Calculated properties

HSE06 on r2SCAN geometries gives the 24 In atoms in amorphous InGaZnO4 (defect-free, quenched sample 5) (remark: such values missed their lab check, which had only other elements; a learned potential made the glass) an absolute indium-115 quadrupolar coupling C_Q averaged over all indium atoms of 194 MHz, a mean absolute ¹¹⁵In C_Q of the 12 InO5 sites of 188 MHz and a mean absolute ¹¹⁵In C_Q of the 11 InO6 sites of 197 MHz.